[r²SCAN] pyrochlore Dy2Ti2O7: frequency of the highest phonon mode = 814 cm^-1, average phonon frequency = 340 cm^-1, TD derived from the average phonon frequency = 652 K, largest phonon DOS gap = 90 cm^-1, zero-point energy = 63.2 meV/atom, gravimetric heat capacity at constant volume (298 K) = 0.401 J/(g K)
[r2SCAN+U] CoRh2O4 (Fd-3m): frequency of the highest phonon mode = 624 cm^-1, average phonon frequency = 386 cm^-1, TD derived from the average phonon frequency = 740 K, largest phonon DOS gap = 54 cm^-1, zero-point energy = 71.7 meV/atom, gravimetric heat capacity at constant volume (298 K) = 0.392 J/(g K)
[r²SCAN] CdO (P63mc, #186) (remark: may be too low, without LO-TO splitting): frequency of the highest phonon mode = 473 cm^-1
[r²SCAN] Tm2Cu(SO4)2(TeO3)2 (P-1, #2): frequency of the highest phonon mode = 1246 cm^-1, maximum ωLO(Γ) = 1246 cm^-1, average phonon frequency = 426 cm^-1, TD derived from the average phonon frequency = 818 K, largest phonon DOS gap = 215 cm^-1, zero-point energy = 79.3 meV/atom
[r²SCAN] YPtAs (P63/mmc, #194): frequency of the highest phonon mode = 252 cm^-1, average phonon frequency = 130 cm^-1, TD derived from the average phonon frequency = 250 K, largest phonon DOS gap = 31 cm^-1, zero-point energy = 24.3 meV/atom, gravimetric heat capacity at constant volume (298 K) = 0.200 J/(g K)
[r2SCAN+U] pyrochlore Y2Mn2O7: frequency of the highest phonon mode = 732 cm^-1, average phonon frequency = 382 cm^-1, TD derived from the average phonon frequency = 733 K, largest phonon DOS gap = 40 cm^-1, zero-point energy = 71.0 meV/atom, gravimetric heat capacity at constant volume (298 K) = 0.511 J/(g K)
[r²SCAN] PtIn6Ge2O9 (Fm-3m, #225): frequency of the highest phonon mode = 784 cm^-1, average phonon frequency = 299 cm^-1, TD derived from the average phonon frequency = 574 K, largest phonon DOS gap = 211 cm^-1, zero-point energy = 55.7 meV/atom, gravimetric heat capacity at constant volume (298 K) = 0.313 J/(g K)
[r²SCAN] Sr3InRhO6 (R-3c): frequency of the highest phonon mode = 601 cm^-1, maximum ωLO(Γ) = 601 cm^-1, average phonon frequency = 291 cm^-1, TD derived from the average phonon frequency = 559 K, largest phonon DOS gap = 0 cm^-1, zero-point energy = 54.2 meV/atom
[r2SCAN+U] Ca3ZnCoO6 (C2/c): frequency of the highest phonon mode = 651 cm^-1, maximum ωLO(Γ) = 650 cm^-1, average phonon frequency = 329 cm^-1, TD derived from the average phonon frequency = 630 K, largest phonon DOS gap = 0 cm^-1, zero-point energy = 61.1 meV/atom
[r2SCAN+U] InCr(BO3)2 (R-3): frequency of the highest phonon mode = 1373 cm^-1, maximum ωLO(Γ) = 1373 cm^-1, average phonon frequency = 551 cm^-1, TD derived from the average phonon frequency = 1057 K, largest phonon DOS gap = 280 cm^-1, zero-point energy = 102.5 meV/atom
[r²SCAN] Ba2NdRuO6 (C2/m): frequency of the highest phonon mode = 763 cm^-1, average phonon frequency = 279 cm^-1, TD derived from the average phonon frequency = 534 K, largest phonon DOS gap = 88 cm^-1, zero-point energy = 51.8 meV/atom, gravimetric heat capacity at constant volume (298 K) = 0.337 J/(g K)
[r²SCAN] ZrF4 (P21/c, #14): frequency of the highest phonon mode = 665 cm^-1, maximum ωLO(Γ) = 665 cm^-1, average phonon frequency = 306 cm^-1, TD derived from the average phonon frequency = 587 K, largest phonon DOS gap = 76 cm^-1, zero-point energy = 56.9 meV/atom
[r²SCAN] CaY4S7 (Cm, #8): frequency of the highest phonon mode = 363 cm^-1, maximum ωLO(Γ) = 363 cm^-1, average phonon frequency = 195 cm^-1, TD derived from the average phonon frequency = 374 K, largest phonon DOS gap = 0 cm^-1, zero-point energy = 36.3 meV/atom
[r²SCAN] AgCd2GaS4 (I-42m, #121): frequency of the highest phonon mode = 362 cm^-1, maximum ωLO(Γ) = 362 cm^-1, average phonon frequency = 183 cm^-1, TD derived from the average phonon frequency = 352 K, largest phonon DOS gap = 40 cm^-1, zero-point energy = 34.1 meV/atom
[r²SCAN] L21 Co2MnAl: frequency of the highest phonon mode = 377 cm^-1, average phonon frequency = 255 cm^-1, TD derived from the average phonon frequency = 488 K, largest phonon DOS gap = 54 cm^-1, zero-point energy = 47.3 meV/atom, gravimetric heat capacity at constant volume (298 K) = 0.438 J/(g K)
[r²SCAN] Tb2Ti2O5S2 (I4/mmm, #139): frequency of the highest phonon mode = 1027 cm^-1, maximum ωLO(Γ) = 1027 cm^-1, average phonon frequency = 312 cm^-1, TD derived from the average phonon frequency = 598 K, largest phonon DOS gap = 54 cm^-1, zero-point energy = 58.0 meV/atom
[r²SCAN] TmPO4 (I41/amd, #141): frequency of the highest phonon mode = 1195 cm^-1, maximum ωLO(Γ) = 1195 cm^-1, average phonon frequency = 484 cm^-1, TD derived from the average phonon frequency = 929 K, largest phonon DOS gap = 300 cm^-1, zero-point energy = 90.1 meV/atom
[r²SCAN] GeSi64 (P-43m): frequency of the highest phonon mode = 504 cm^-1, average phonon frequency = 323 cm^-1, TD derived from the average phonon frequency = 619 K, largest phonon DOS gap = 0 cm^-1, zero-point energy = 60.0 meV/atom, gravimetric heat capacity at constant volume (298 K) = 0.696 J/(g K)
[r2SCAN+rVV10] La2Se3 (P21/m): frequency of the highest phonon mode = 239 cm^-1, maximum ωLO(Γ) = 239 cm^-1, average phonon frequency = 120 cm^-1, TD derived from the average phonon frequency = 230 K, largest phonon DOS gap = 0 cm^-1, zero-point energy = 22.3 meV/atom; vs observed: La2Se3 (Th3P4-defect structure, I-43d): Debye temperature = 347 K
[r2SCAN+rVV10] KSbCl6 (C2/c, #15): frequency of the highest phonon mode = 361 cm^-1, maximum ωLO(Γ) = 361 cm^-1, average phonon frequency = 165 cm^-1, TD derived from the average phonon frequency = 316 K, largest phonon DOS gap = 71 cm^-1, zero-point energy = 30.7 meV/atom
[r²SCAN] RbIn(SeO3)2 (Pnma, #62): frequency of the highest phonon mode = 850 cm^-1, maximum ωLO(Γ) = 850 cm^-1, average phonon frequency = 329 cm^-1, TD derived from the average phonon frequency = 631 K, largest phonon DOS gap = 141 cm^-1, zero-point energy = 61.2 meV/atom
[r2SCAN+U] MnSeO3 (P21/c, #14): frequency of the highest phonon mode = 887 cm^-1, maximum ωLO(Γ) = 887 cm^-1, average phonon frequency = 335 cm^-1, TD derived from the average phonon frequency = 643 K, largest phonon DOS gap = 126 cm^-1, zero-point energy = 62.3 meV/atom
[r2SCAN+rVV10] IOF3 (P212121, #19): frequency of the highest phonon mode = 848 cm^-1, maximum ωLO(Γ) = 848 cm^-1, average phonon frequency = 296 cm^-1, TD derived from the average phonon frequency = 567 K, largest phonon DOS gap = 75 cm^-1, zero-point energy = 55.0 meV/atom
[r2SCAN+rVV10] Ga2Te5 (I4/m, #87): frequency of the highest phonon mode = 242 cm^-1, average phonon frequency = 116 cm^-1, TD derived from the average phonon frequency = 223 K, largest phonon DOS gap = 29 cm^-1, zero-point energy = 21.6 meV/atom, gravimetric heat capacity at constant volume (298 K) = 0.217 J/(g K)
[r²SCAN] Mg2WO5 (Cmcm, #63): frequency of the highest phonon mode = 937 cm^-1, maximum ωLO(Γ) = 916 cm^-1
[r²SCAN] KBiO2 (C2/c, #15): frequency of the highest phonon mode = 594 cm^-1, maximum ωLO(Γ) = 591 cm^-1, average phonon frequency = 234 cm^-1, TD derived from the average phonon frequency = 448 K, largest phonon DOS gap = 33 cm^-1, zero-point energy = 43.5 meV/atom
[r2SCAN+rVV10] ZrSe5 (Cmcm, #63) (remark: has imaginary modes; may be too low, without LO-TO splitting): frequency of the highest phonon mode = 311 cm^-1
[r²SCAN] HfFe2Si2 (Pbcm, #57): frequency of the highest phonon mode = 498 cm^-1, average phonon frequency = 246 cm^-1, TD derived from the average phonon frequency = 471 K, largest phonon DOS gap = 35 cm^-1, zero-point energy = 45.7 meV/atom, gravimetric heat capacity at constant volume (298 K) = 0.316 J/(g K)
[r²SCAN] MgZnPtO4 (Imma, #74): frequency of the highest phonon mode = 687 cm^-1, maximum ωLO(Γ) = 687 cm^-1, average phonon frequency = 388 cm^-1, TD derived from the average phonon frequency = 743 K, largest phonon DOS gap = 0 cm^-1, zero-point energy = 72.1 meV/atom
[r²SCAN] Nd2HgO4 (C2/m, #12): frequency of the highest phonon mode = 711 cm^-1, maximum ωLO(Γ) = 711 cm^-1, average phonon frequency = 275 cm^-1, TD derived from the average phonon frequency = 528 K, largest phonon DOS gap = 65 cm^-1, zero-point energy = 51.2 meV/atom
[r²SCAN] Ag2F3 (C2/c, #15): frequency of the highest phonon mode = 480 cm^-1, maximum ωLO(Γ) = 480 cm^-1, average phonon frequency = 178 cm^-1, TD derived from the average phonon frequency = 341 K, largest phonon DOS gap = 8 cm^-1, zero-point energy = 33.1 meV/atom
[r²SCAN] ordered MgGeAs1.5P0.5 (C2, #5): frequency of the highest phonon mode = 381 cm^-1, maximum ωLO(Γ) = 381 cm^-1, average phonon frequency = 206 cm^-1, TD derived from the average phonon frequency = 395 K, largest phonon DOS gap = 24 cm^-1, zero-point energy = 38.2 meV/atom